Calculated properties

Compound  Case  Functional  Result
gaseous c-C5H10⁺  doublet, cation of: cyclopentane  ωB97X-D3(BJ)  lowest CH2 Hirshfeld group charge 0.11 e; most positive Hirshfeld charge on a single CH2 group 0.32 e; minimum stockholder (Hirshfeld) spin population summed over the atoms of one CH2 group 0.05; maximum Hirshfeld spin population on a single CH2 group 0.41
gaseous NC4H8  name: the neutral radical of the pyrrolidino ligand  ωB97X-D3(BJ)  lowest CH2 Hirshfeld group charge 0.01 e; most positive Hirshfeld charge on a single CH2 group 0.07 e; Hirshfeld charge q(N) -0.17 e; minimum stockholder (Hirshfeld) spin population summed over the atoms of one CH2 group 0.01; maximum Hirshfeld spin population on a single CH2 group 0.12; Hirshfeld spin population ρ_spin(N) 0.75